Computed values

r2SCAN meta-GGA gives hexagonal niobium monoboride (NbB) [P63/mmc] a formation energy of -0.65 eV per atom.

r2SCAN meta-GGA predicts that monoclinic Cs3GaSe3 [P21/c] has a formation energy of -1.30 eV per atom.

r2SCAN meta-GGA gives monoclinic Mn6GeSi [C2/m] a formation energy of -0.18 eV per atom.

r²SCAN+rVV10 predicts that triclinic Ag24OsP7Te32 [P1] has a formation energy of 0.05 eV per atom.

r2SCAN meta-GGA predicts that TiGe2O6 [P-31m] has a formation energy of -2.25 eV per atom.

HSEsol gives tetragonal Mg4Cd8Zn3BeTe16 [I-4] a formation energy of -0.65 eV per atom.

r2SCAN meta-GGA predicts that beta-zinc pyrovanadate [C2/m] has a formation energy of -2.22 eV per atom.

r2SCAN meta-GGA predicts that tetragonal Ca4AuCd3 [P4/mmm] has a formation energy of -0.48 eV per atom.

r2SCAN meta-GGA predicts that tetragonal Sc2IrO6 [P42/mnm] has a formation energy of -2.43 eV per atom.

r²SCAN+rVV10 gives orthorhombic Mg2Pt3In [Cmmm] a formation energy of -0.79 eV per atom.

r2SCAN meta-GGA gives TiTa24W7 [Fmmm] a formation energy of -0.05 eV per atom.

r²SCAN+rVV10 gives rhombohedral Bi7Se10 [R3] (no spin) a formation energy of -0.39 eV per atom.

r2SCAN meta-GGA predicts that AlB2-type ytterbium disilicide has a formation energy of -0.53 eV per atom.

r2SCAN meta-GGA predicts that dolomite-type barium titanium borate [R-3] has a formation energy of -3.05 eV per atom.

r2SCAN meta-GGA predicts that cubic Pd6Hg2B [Fm-3m] has a formation energy of -0.30 eV per atom.

r2SCAN meta-GGA gives trigonal Mg5Ta4O15 [P-3c1] a formation energy of -2.91 eV per atom.

r2SCAN meta-GGA predicts that orthorhombic Sc3CP [Cmcm] has a formation energy of -1.05 eV per atom.

r²SCANh predicts that monoclinic SrCa7Nb16O32 [Cm] has a formation energy of -2.94 eV per atom.

r2SCAN meta-GGA gives Sm2Mn12P7 [P-6] a formation energy of -0.75 eV per atom.

r2SCAN meta-GGA gives hexagonal La3MgBi5 [P63/mcm] a formation energy of -0.88 eV per atom.

r²SCAN+U gives tetragonal Rb2MnV2O7 [P42/mnm] a formation energy of -2.39 eV per atom.

r2SCAN meta-GGA predicts that Fe3Co4Ge [P4/mmm] has a formation energy of -0.21 eV per atom.

r2SCAN meta-GGA predicts that orthorhombic Mo5Mn6Si8 [Pnma] has a formation energy of -0.40 eV per atom.

r2SCAN meta-GGA gives antiperovskite Sr3BiN a formation energy of -1.07 eV per atom.